First-principles data

crystal	symmetry	case	theory	remark	result
LaRhGa3	I4mm	-	DFT (r2SCAN)	-	mean density of states in a window of roughly ±0.2 eV centred on E_F 0.562 states/eV per atom; Hill-averaged shear modulus G_H 32.25 GPa; E_Hill 86.67 GPa; elastic constant C11 133.4 GPa; elastic constant C12 53.12 GPa; elastic constant C13 81.41 GPa
AuBaAs	P-6m2	-	WC	-	mean density of states in a window of roughly ±0.2 eV centred on E_F 0.237 states/eV per atom; average v_F 2.638 10⁵ m/s
Ba-Sn compound BaSn	Cmcm, no. 63	-	PBE+D3	-	mean density of states in a window of roughly ±0.2 eV centred on E_F 0.397 states/eV per atom; average v_F 3.406 10⁵ m/s
scandium gold germanide ScAuGe	P63mc, no. 186	+0.5% isotropic strain within the (0001) plane	DFT (LDA)	doubtful	mean density of states in a window of roughly ±0.2 eV centred on E_F 0.189 states/eV per atom